[GGA-PBEsol] Pt2Al3, (11-20) thin film, about 8 Å thick, with Ga for the outermost Al: near-Fermi-level density of states (DOS, window half-width ≈ 0.2 eV) = 0.283 states/eV per atom
[HSE] MnP-type PtGe (Pnma, no. 62), (110)-oriented surface, 7.8 Å film: near-Fermi-level density of states (DOS, window half-width ≈ 0.2 eV) = 0.305 states/eV per atom
[DFT-LDA] VTe2 (R3m, no. 160), two-dimensional crystal, 2 layers: near-Fermi-level density of states (DOS, window half-width ≈ 0.2 eV) = 0.557 states/eV per atom, spin polarization near the Fermi level = -5.88 %, largest local magnetic moment (spin contribution) = 0.825 μB
[r2SCAN+D3(BJ)-ATM+SOC] ScHf4N4 (I4/m, no. 87), (001)-oriented surface, 4.5 Å film: near-Fermi-level density of states (DOS, window half-width ≈ 0.2 eV) = 0.394 states/eV per atom
[GGA-PBEsol] SrMg4 (I4/m, no. 87), (110)-oriented surface, 20.3 Å film: near-Fermi-level density of states (DOS, window half-width ≈ 0.2 eV) = 0.659 states/eV per atom
[HSE03] Zr4TiIn3 (I4/mmm, no. 139), (100)-oriented surface, 6.5 Å film: near-Fermi-level density of states (DOS, window half-width ≈ 0.2 eV) = 1.055 states/eV per atom
[vdW-DF-cx] ScIr2Ga4 (R-3m, no. 166), (0001)-oriented surface, 6.9 Å film: near-Fermi-level density of states (DOS, window half-width ≈ 0.2 eV) = 0.603 states/eV per atom
[HSEsol] Np2Ni2In (P4/mbm, no. 127), (100)-oriented surface, 10.5 Å film (remark: not the ground state): near-Fermi-level density of states (DOS, window half-width ≈ 0.2 eV) = 0.448 states/eV per atom, spin polarization near the Fermi level = 8.11 %, largest local magnetic moment (spin contribution) = 3.675 μB
[r²SCAN] Ir3CuZn4 (I4/mmm, no. 139), (100)-oriented surface, 4.2 Å film: near-Fermi-level density of states (DOS, window half-width ≈ 0.2 eV) = 0.756 states/eV per atom
[rVV10] Sn2Se3 (R-3m, no. 166), two-dimensional crystal, 2 layers: near-Fermi-level density of states (DOS, window half-width ≈ 0.2 eV) = 0.479 states/eV per atom
[HSE] CoPd2Al3 (P4/mmm, no. 123): near-Fermi-level density of states (DOS, window half-width ≈ 0.2 eV) = 0.292 states/eV per atom, spin polarization near the Fermi level = -20.45 %, largest local magnetic moment (spin contribution) = 1.452 μB
[DFT-LDA] TiW4 (I4/m, no. 87), (101)-oriented surface, 8.6 Å film: near-Fermi-level density of states (DOS, window half-width ≈ 0.2 eV) = 0.875 states/eV per atom
[WC] Nb4AlB (P4/mcc, no. 124), (101)-oriented surface, 7.7 Å film: near-Fermi-level density of states (DOS, window half-width ≈ 0.2 eV) = 0.796 states/eV per atom
[GGA-PBEsol] Mg2Ir2Al (Immm, no. 71), (010)-oriented surface, 11.1 Å film: near-Fermi-level density of states (DOS, window half-width ≈ 0.2 eV) = 0.471 states/eV per atom
[r²SCAN] La3B4 (Immm, no. 71), (100)-oriented surface, 4.8 Å film: near-Fermi-level density of states (DOS, window half-width ≈ 0.2 eV) = 0.538 states/eV per atom
[GGA-PBEsol] Ba5Ag (P4/mmm), (110) surface, 8.8 Å film: near-Fermi-level density of states (DOS, window half-width ≈ 0.2 eV) = 1.539 states/eV per atom